{"compound": "PTe", "space_group": "I4/mmm", "method": "DFT-PBEsol", "cell volume per atom [A^3/atom]": 24.5}
{"compound": "CdPb3Sn2S6 (cadmium lead tin sulfide)", "space_group": "Pm", "method": "DFT-HSE06", "cell volume per atom [A^3/atom]": 25.8}